Simulation summary

Zn₉Sn₂MgO₁₂ in P31m by PBEsol (remark: doubtful: the cell and its end members may not have kept one structure) → energy of mixing from MgZn3O4 and SnZn3O4 in the P3m1 structure 21.04 meV/atom
Zn₉SnMg₂O₁₂ in P31m by LDA (remark: doubtful: it includes the strain energy of another functional's geometry) → energy of mixing from MgZn3O4 and SnZn3O4 in the P3m1 structure 13.13 meV/atom